* SnZnO₃ [R32], point defect Vac_O× (site 1 of 2), 40-atom supercell, referenced to the pure elements: SevenNet-0+D3(BJ) (machine-learned potential) defect formation enthalpy ΔHf 3.8 eV